| crystal | space group | system | theory | remark | E$_{form}$ [eV/atom] |
|---|---|---|---|---|---|
| MgAg2MoSe4 | I-4 | - | AM05 | not the ground state | -0.3 |
| Ru-Pt-Cu-Al compound RuPtCuAl$_{3}$ | Cmmm | - | PET-OMat-S (machine-learned potential) | - | -0.7 |
| Ti$_{3}$VO$_{8}$ (titanium vanadium oxide) | Pm | - | MS1 | doubtful: it includes the strain energy of another functional's geometry | -3.0 |
| PbSn$_{2}$Se$_{3}$ (lead tin selenide) | P2$_{1}$/m | - | PET-OMat-S (machine-learned potential) | - | -0.4 |
| Ni-Cu-Sn compound Ni$_{2}$CuSn$_{4}$ | R$\bar{3}$m | - | r2SCAN meta-GGA | - | -0.1 |
| carbon dioxide | P4$_{2}$/mnm | started as P41212 | GAM | doubtful: it includes the strain energy of another functional's geometry | -1.3 |
| Zr3TiPd12 | P-3m1 | - | DFT (PBEsol) | - | -0.8 |
| Al$_{3}$PBi$_{2}$ | P4/mmm | - | HSE06 hybrid DFT | - | 0.2 |
| ordered K$_{0.5}$Na$_{0.5}$NbO$_{3}$ | Pmm2 | - | AM05 | doubtful: it includes the strain energy of another functional's geometry | -2.5 |
| LuSbO$_{4}$ | P2$_{1}$/c | - | HSE06 hybrid DFT | - | -2.4 |
| ordered SrMn$_{2}$Si$_{1.5}$Ge$_{0.5}$ | Amm2 | - | PET-OMat-S (machine-learned potential) | - | -0.3 |
| Na$_{2}$LiAu$_{3}$C$_{6}$ (sodium lithium gold carbide) | R32 | - | r2SCAN meta-GGA | - | 0.1 |
| Sc-Ru-Ni compound Sc$_{2}$RuNi | P4/mmm | - | revTPSS | doubtful: it includes the strain energy of another functional's geometry | -0.5 |
| ZrTa$_{6}$C$_{7}$ (zirconium tantalum carbide) | C2/m | - | r2SCAN meta-GGA | - | -0.8 |
| ordered Na$_{0.5}$Li$_{0.5}$In$_{0.5}$Ga$_{0.5}$S$_{2}$ | P1 | - | r2SCAN meta-GGA | doubtful: it includes the strain energy of another functional's geometry | -1.0 |
| La-Ir-Sn compound La$_{9}$Ir$_{2}$Sn$_{3}$ | P$\bar{3}$m1 | - | DFT (PBEsol) | - | -0.5 |